DFT results

- substitutional Sn at the Si site 2.6 Å below the Si/Ti-terminated Ti₅Si₃(0001) surface: rev-vdW-DF2 (remark: this method missed its lab check on pure metals) substitution energy (Sn taken from solid α-Sn, Si returned to solid Si) 1.42 eV, segregation energy (from the like site 5.1 Å deep, negative if this site is favored) -0.04 eV
- Ru_Ti in TiSi(210) (Si/Ti-terminated, site depth 3.1 Å), cell axes ordered b < c < a: rev-vdW-DF2 (remark: this method missed its lab check on pure metals) substitution energy (Ru taken from solid Ru, Ti returned to solid Ti) 1.31 eV, segregation energy (from the like site 5.1 Å deep, negative if this site is favored) -0.06 eV
- Zn_Ti defect at a depth of 1.3 Å in Si-terminated C49-TiSi₂(021), lattice parameters a < c < b, relaxed Zn sits off-site: BEEF-vdW on rescaled rev-vdW-DF2 geometries (remark: the same calculation in rev-vdW-DF2 missed its lab check on pure metals; the real surface would probably be partly covered by its own adatoms) substitution energy (Zn taken from solid Zn, Ti returned to solid Ti) 2.38 eV
- Si substituted for a single top-layer N atom at the (100) face of TiN, structural relaxation displaces silicon from the site: rev-vdW-DF2 (remark: this method missed its lab check on pure metals) substitution energy (Si taken from solid Si, N returned to gaseous NH3 minus 3/2 H2) 1.86 eV
- In_Ni in the outermost plane of the ferromagnetic Ni(100) surface: rev-vdW-DF2 (remark: this method missed its lab check on pure metals) substitution energy (In taken from gaseous InH3 minus 3/2 H2, Ni returned to ferromagnetic solid Ni) -3.54 eV, segregation energy (from the like site 5.2 Å deep, negative if this site is favored) -1.70 eV
- Y substituted at the Ta position in non-crystalline Ta₅₀C₂₅N₂₅, arithmetic mean over sites: r2SCAN meta-GGA (remark: not checked against measurements; a learned potential made the glass) substitution energy (against bulk Y and bulk Ta) 0.62 eV
- Pd substituting for one Co atom at a depth of 3.8 Å in Si-terminated CoSi₂(111): RPBE on rescaled rev-vdW-DF2 geometries (remark: the same calculation in rev-vdW-DF2 missed its lab check on pure metals; the thin clean slab is slightly more stable with its upper planes slid) substitution energy (Pd taken from solid Pd, Co returned to ferromagnetic solid Co) 0.63 eV
- Nb in place of one Ni atom 4.4 Å below the Ni-terminated δ-Ni2Si(100) surface, axes b < a < c: rev-vdW-DF2 (remark: this method missed its lab check on pure metals; the clean slab may be magnetic) substitution energy (Nb taken from solid Nb, Ni returned to ferromagnetic solid Ni) 0.86 eV
- substitutional Sc atom in the top layer of Pt(111): RPBE on rescaled rev-vdW-DF2 geometries (remark: the same calculation in rev-vdW-DF2 missed its lab check on pure metals) substitution energy (Sc taken from solid Sc, Pt returned to solid Pt) -3.66 eV, segregation energy (from the like site 4.6 Å deep, negative if this site is favored) 0.44 eV
- Zr on Ta's site in amorphous Ru37Ta37N26, mean over sites: PBEsol on r²SCAN geometries (remark: not checked against measurements; a learned potential made the glass; only 2 sites gave a value) substitution energy (against bulk Zr and bulk Ta) -0.68 eV
- Sc replacing one Si atom in the outermost atomic layer of the Si-terminated (112) surface of tetragonal MoSi₂: BEEF-vdW on rescaled rev-vdW-DF2 geometries (remark: the same calculation in rev-vdW-DF2 missed its lab check on pure metals) substitution energy (Sc taken from solid Sc, Si returned to solid Si) -1.02 eV, segregation energy (from the like site 4.4 Å deep, negative if this site is favored) -1.92 eV
- substitutional Nb at the Ni site 5.0 Å below the Ni/Si-terminated NiSi(010) surface, cell edges b₀ < a₀ < c₀: RPBE on rescaled rev-vdW-DF2 geometries (remark: the same calculation in rev-vdW-DF2 missed its lab check on pure metals) substitution energy (Nb taken from solid Nb, Ni returned to ferromagnetic solid Ni) 1.82 eV
- Ni on Ta's site in amorphous Ni50Ta50, mean over sites: RPBE on r²SCAN geometries (remark: not checked against measurements; a learned potential made the glass; only 2 sites gave a value) substitution energy (against bulk Ni and bulk Ta) -0.31 eV
- H in place of one Si atom in the top plane of the Si-terminated TaSi2(10-12) surface, H sits at the side of the vacancy, whose formation is included: rev-vdW-DF2 (remark: this method missed its lab check on pure metals) substitution energy (H taken from gaseous ½ H2, Si returned to solid Si) 0.71 eV, segregation energy (from the like site 4.2 Å deep, negative if this site is favored) -1.66 eV
- Zn_Ta defect at a depth of 0.9 Å in N-terminated ε-TaN(101̄1): BEEF-vdW on rescaled rev-vdW-DF2 geometries (remark: the same calculation in rev-vdW-DF2 missed its lab check on pure metals) substitution energy (Zn taken from solid Zn, Ta returned to solid Ta) 1.93 eV, segregation energy (from the like site 3.3 Å deep, negative if this site is favored) -1.43 eV
- Rh in place of one Ru atom 0.7 Å below the Ru(10-10) surface: RPBE on rescaled rev-vdW-DF2 geometries (remark: the same calculation in rev-vdW-DF2 missed its lab check on pure metals) substitution energy (Rh taken from solid Rh, Ru returned to solid Ru) -0.16 eV, segregation energy (from the like site 4.6 Å deep, negative if this site is favored) -0.10 eV
- Ga on Ti's site in amorphous Ti38B25N37, mean over sites: r2SCAN meta-GGA (remark: not checked against measurements; a learned potential made the glass) substitution energy (against bulk Ga and bulk Ti) 3.42 eV
- Zn_Ru in RuAl(110) (Al/Ru-terminated, site depth 4.2 Å): BEEF-vdW on rescaled rev-vdW-DF2 geometries (remark: the same calculation in rev-vdW-DF2 missed its lab check on pure metals) substitution energy (Zn taken from solid Zn, Ru returned to solid Ru) 0.61 eV
- substitutional Ni atom in the top layer of Mo(100): r²SCAN+rVV10 on rescaled rev-vdW-DF2 geometries (remark: the same calculation in rev-vdW-DF2 missed its lab check on pure metals) substitution energy (Ni taken from ferromagnetic solid Ni, Mo returned to solid Mo) -0.58 eV
- Pd in place of one Co atom 3.0 Å below the Co/Si-terminated CoSi(100) surface: rev-vdW-DF2 (remark: this method missed its lab check on pure metals; the clean slab may be magnetic) substitution energy (Pd taken from solid Pd, Co returned to ferromagnetic solid Co) 0.59 eV
- B substituted at the Ta position in non-crystalline Ta₇₅Si₂₅, arithmetic mean over sites: PBEsol on r²SCAN geometries (remark: not checked against measurements; a learned potential made the glass) substitution energy (against bulk B and bulk Ta) 0.90 eV
- H in place of one W atom in the top plane of the W(100) surface, H sits at the side of the vacancy, whose formation is included: BEEF-vdW on rescaled rev-vdW-DF2 geometries (remark: the same calculation in rev-vdW-DF2 missed its lab check on pure metals; metastable, as the impurity lies lower away from the site) substitution energy (H taken from gaseous ½ H2, W returned to solid W) 0.03 eV, segregation energy (from the like site 4.6 Å deep, negative if this site is favored) -3.62 eV
- Hf substituted at the Ru position in non-crystalline Ru₅₀Zr₅₀, arithmetic mean over sites: RPBE on r²SCAN geometries (remark: not checked against measurements; a learned potential made the glass) substitution energy (against bulk Hf and bulk Ru) 0.74 eV
- La substituted at the W position in non-crystalline WSi₂, arithmetic mean over sites: r2SCAN meta-GGA (remark: not checked against measurements; a learned potential made the glass) substitution energy (against bulk La and bulk W) 1.30 eV